Computed values

compound  symmetry  system  functional  remark  result
rock-salt MnO  -  neutral V<sub>Mn</sub> center, 32-atom cell  PBEsol  not the ground state  density of states within about 0.4 eV of the Fermi level 0.535 states/eV per atom; spin polarisation near the Fermi level 32.86 %; net spin moment of the cell 67.19 μB; largest spin moment on one atom 4.156 μB
Fe<sub>2</sub>Co<sub>2</sub>Ni  C2/m, monoclinic  (001) surface, 10.9 Å film  PET-OMat-S (machine-learned potential)  -  surface energy 2.63 J/m²